Fe on Ga's site in InGaZnO4 (space group P2/m) (Ga and Zn ordered in rows, charge +1, spin 2, about Cs symmetry, nucleus: Fe with 5 O at 1.81 to 1.98 Å, part of the defect and with the most spin) was studied in DFT-HSE06 (remark: transition-metal guests' couplings missed their lab check; the orbital term is left out, and may be large), where its ⁵⁷Fe hyperfine principal value of smallest magnitude equals -13.2 MHz, its principal value of A(⁵⁷Fe) with the middle absolute value equals -13.6 MHz, its principal ⁵⁷Fe hyperfine coupling constant of largest magnitude equals -24.1 MHz and its core contribution to A_iso(⁵⁷Fe) equals -30.2 MHz.
Within DFT-HSE06, interstitial Fe adjacent to substitutional B in Si (charge 0, spin 3/2, about C3v symmetry, nucleus: Fe with 1 B at 2.26 Å and 9 Si at 2.40 to 2.81 Å, part of the defect and with the most spin) (remark: transition-metal guests' couplings missed their lab check; the orbital term is left out, and may be large) is found to have a ⁵⁷Fe hyperfine principal value of smallest magnitude of -9.65 MHz, a principal value of A(⁵⁷Fe) with the middle absolute value of -17.6 MHz, a principal ⁵⁷Fe hyperfine coupling constant of largest magnitude of -17.6 MHz and a core contribution to A_iso(⁵⁷Fe) of -29.4 MHz.